First-principles data

hydrogen-covered silicon (001) 2×1 surface, reaction Si2H6(g) + H* → SiH3* + SiH4(g) (exchange with a surface group; the two bonds swap partners) at a surface Ge atom next to Ge, 2.36 nm² supercell by transition-state theory on r2SCAN+rVV10 (remark: not checked against measurements) → log10 of the reaction rate per free site in s⁻¹ from the gas at 1 Torr and 400 °C -11.7, log10 of the reaction rate per free site in s⁻¹ from the gas at 1 Torr and 600 °C -8.2, log10 of the reaction rate per free site in s⁻¹ from the gas at 1 Torr and 800 °C -6.0, log10 of the reaction rate per free site in s⁻¹ from the gas at 1 Torr and 1000 °C -4.5, log10 of the surface reaction rate constant in s⁻¹, starting from the adsorbed state, at 400 °C -3.2, log10 of the surface reaction rate constant in s⁻¹, starting from the adsorbed state, at 600 °C 0.6
H-terminated AlN(0001), reaction Ga(CH3)3(g) + H* → Ga(CH3)2* + CH4(g) (exchange with a surface group; the molecule's C atom bonds to the surface group's H atom, and the rest of the molecule stays on the surface) at a surface Al atom, θ_H = 0.75 ML, cell area 1.00 nm² by transition-state theory on RPBE//r2SCAN+rVV10 (remark: not checked against measurements; other bonds change too) → log10 of the reaction rate per free site in s⁻¹ from the gas at 1 Torr and 1100 °C -7.7, log10 of the reaction rate per free site in s⁻¹ from the gas at 1 Torr and 1350 °C -6.3, log10 of the reaction rate per free site in s⁻¹ from the gas at 1 Torr and 1600 °C -5.3
(111)-oriented platinum with a clean surface, etch step CH3F(g) → CH3 (on 1 Pt) + F (on 1 Pt) (CH3F breaking its C-F bond), 1.07 nm² supercell by transition-state theory on RPBE//r2SCAN+rVV10 (remark: not checked against measurements; its electronic state is in doubt) → log10 of the reaction rate per free site (s⁻¹) from the gas at 1 Torr and 25 °C -33.8, log10 of the reaction rate per free site (s⁻¹) from the gas at 1 Torr and 250 °C -17.8, log10 of the reaction rate per free site (s⁻¹) from the gas at 1 Torr and 600 °C -9.0
stepped 4H-SiC(0001) surface with bilayer steps, H-terminated except at the reaction site, reaction SiCl2(g) + CH3* → CH2(SiHCl2)* (insertion in a surface bond) at a surface C atom at a step's edge, adjacent C-H group, surface supercell of 2.62 nm² by transition-state theory on rev-vdW-DF2//r2SCAN+rVV10 (remark: not checked against measurements) → log10 of the reaction rate per free site in s⁻¹ from the gas at 1 Torr and 1100 °C -3.9, log10 of the reaction rate per free site in s⁻¹ from the gas at 1 Torr and 1350 °C -2.9, log10 of the reaction rate per free site in s⁻¹ from the gas at 1 Torr and 1600 °C -2.2, log10 of the surface reaction rate constant in s⁻¹, starting from the adsorbed state, at 1100 °C 5.5, log10 of the surface reaction rate constant in s⁻¹, starting from the adsorbed state, at 1350 °C 6.6
Ge(111):Cl, reaction H2(g) + Cl* → H* + HCl(g) (exchange with a surface group; the two bonds swap partners) at a surface Ge atom, 1.25 nm² supercell by transition-state theory on r2SCAN+rVV10 (remark: not checked against measurements) → log10 of the reaction rate per free site in s⁻¹ from the gas at 1 Torr and 300 °C -13.7, log10 of the reaction rate per free site in s⁻¹ from the gas at 1 Torr and 400 °C -11.0, log10 of the reaction rate per free site in s⁻¹ from the gas at 1 Torr and 500 °C -9.1
(100)-oriented copper with a clean surface, etch step CH3F(g) → CH3 (on 2 Cu) + F (on 2 Cu) (CH3F breaking its C-F bond), 1.01 nm² supercell by transition-state theory on rev-vdW-DF2//r2SCAN+rVV10 (remark: not checked against measurements) → log10 of the reaction rate per free site (s⁻¹) from the gas at 1 Torr and 25 °C -12.4, log10 of the reaction rate per free site (s⁻¹) from the gas at 1 Torr and 250 °C -5.4, log10 of the reaction rate per free site (s⁻¹) from the gas at 1 Torr and 600 °C -1.4, log10 of the surface reaction rate constant in s⁻¹ at 25 °C, from the adsorbed state -5.3, log10 of the surface reaction rate constant in s⁻¹ at 250 °C, from the adsorbed state 2.5
hydroxylated monoclinic ZrO2(-111), with 4.5 bridging OH per nm², reaction O-Zr(C5H5)(NMe2)2* + O3 → O-Zr(NMe2)2(C5H5O3)* (oxidant's insertion; following O-H* + ZrCp(NMe2)3 → O-Zr(C5H5)(NMe2)2* + HNMe2; the grafted Zr is bonded to two O of the surface), 1.33 nm² cell by transition-state theory on HSE06-D3(BJ)//r2SCAN+rVV10 (remark: not checked against measurements; a higher saddle may lie on the way; one determinant describes ozone poorly) → log10 of the reaction rate per free site in s⁻¹ from the gas at 1 Torr and 200 °C -2.6, log10 of the reaction rate per free site in s⁻¹ from the gas at 1 Torr and 300 °C -1.8, log10 of the reaction rate per free site in s⁻¹ from the gas at 1 Torr and 400 °C -1.2
H-terminated Si(111) with one H per top-layer Si atom, etch step (*Si)GeI3 + HCl(g) → *SiH + GeI3Cl(g) (HCl breaking the last Ge-Si back bond), 1.15 nm² supercell by transition-state theory on RPBE//r2SCAN+rVV10 (remark: r2SCAN+rVV10 missed its lab check on barriers; a lower path may exist) → log10 of the reaction rate per free site (s⁻¹) from the gas at 1 Torr and 25 °C -36.7, log10 of the reaction rate per free site (s⁻¹) from the gas at 1 Torr and 250 °C -19.7, log10 of the reaction rate per free site (s⁻¹) from the gas at 1 Torr and 600 °C -10.4
amorphous SiO2 with 4.1 OH per nm², etch step (*O)3SiF + HF(g) → (*O)2SiF2 + *OH (HF breaking the Si-O back bond, with a neighbouring group of the surface as the proton's relay), at a site where one Si atom starts bonded to F at 1.58, O at 1.60, O at 1.61, O at 1.63 Å, 1.45 nm² cell by transition-state theory on HSE06-D3(BJ)//r2SCAN+rVV10 (remark: r2SCAN+rVV10 missed its lab check on barriers; one patch of a glass that a learned potential made; one site of one small amorphous model; the reference surface relaxed to a lower form; the surface is metastable, as it has a lower form) → log10 of the reaction rate per free site (s⁻¹) from the gas at 1 Torr and 25 °C -4.9, log10 of the reaction rate per free site (s⁻¹) from the gas at 1 Torr and 250 °C -2.0, log10 of the reaction rate per free site (s⁻¹) from the gas at 1 Torr and 600 °C -0.4, log10 of the surface reaction rate constant in s⁻¹ at 25 °C, from the adsorbed state -2.9, log10 of the surface reaction rate constant in s⁻¹ at 250 °C, from the adsorbed state 3.5, log10 of the surface reaction rate constant in s⁻¹ at 600 °C, from the adsorbed state 6.9
clean In0.5Ga0.5P(110), reaction AsH3(g) → AsH2* + H* (dissociative adsorption; AsH2 goes to the Ga atom and H to the P atom) at two bonded surface atoms (bare Ga and bare P), 1.36 nm² cell by transition-state theory on HSE06-D3(BJ)//r2SCAN+rVV10 (remark: r2SCAN+rVV10 missed its lab check on barriers; one random arrangement of the alloy) → log10 of the reaction rate per free site in s⁻¹ from the gas at 1 Torr and 400 °C 0.6, log10 of the reaction rate per free site in s⁻¹ from the gas at 1 Torr and 550 °C 1.0, log10 of the reaction rate per free site in s⁻¹ from the gas at 1 Torr and 700 °C 1.3, log10 of the surface reaction rate constant in s⁻¹, starting from the adsorbed state, at 400 °C 5.0, log10 of the surface reaction rate constant in s⁻¹, starting from the adsorbed state, at 550 °C 6.3, log10 of the surface reaction rate constant in s⁻¹, starting from the adsorbed state, at 700 °C 7.3
clean Si(001)-(2×1) with one Ga substituted at the closest like top-layer site that is not bonded to the reaction site, reaction AsH3(g) → AsH2* + H* (dissociative adsorption) at the two atoms of one dimer (bare Si and bare Si), 2.36 nm² supercell by transition-state theory on HSE06-D3(BJ)//r2SCAN+rVV10 (remark: r2SCAN+rVV10 missed its lab check on barriers) → log10 of the reaction rate per free site in s⁻¹ from the gas at 1 Torr and 800 °C 4.5, log10 of the reaction rate per free site in s⁻¹ from the gas at 1 Torr and 1000 °C 4.3, log10 of the surface reaction rate constant in s⁻¹, starting from the adsorbed state, at 400 °C 8.6, log10 of the surface reaction rate constant in s⁻¹, starting from the adsorbed state, at 600 °C 9.5, log10 of the surface reaction rate constant in s⁻¹, starting from the adsorbed state, at 800 °C 10.1, log10 of the surface reaction rate constant in s⁻¹, starting from the adsorbed state, at 1000 °C 10.5
hydrogen-covered Si(001)-(2×1) surface, apart from the reaction site, with one arsenic atom in the nearest equivalent top-layer site that has no bond to the reaction site, reaction SiHCl3(g) → SiHCl2* + Cl* (dissociative adsorption) at the two atoms of one dimer (bare Si and bare Si), no hydrogen adsorbed on arsenic, 2.36 nm^2 supercell by transition-state theory on rev-vdW-DF2//r2SCAN+rVV10 (remark: r2SCAN+rVV10 missed its lab check on barriers) → log10 of the reaction rate per free site in s⁻¹ from the gas at 1 Torr and 400 °C 2.0, log10 of the reaction rate per free site in s⁻¹ from the gas at 1 Torr and 600 °C 1.9, log10 of the reaction rate per free site in s⁻¹ from the gas at 1 Torr and 800 °C 1.8, log10 of the reaction rate per free site in s⁻¹ from the gas at 1 Torr and 1000 °C 1.8, log10 of the surface reaction rate constant in s⁻¹, starting from the adsorbed state, at 400 °C 10.4, log10 of the surface reaction rate constant in s⁻¹, starting from the adsorbed state, at 600 °C 10.7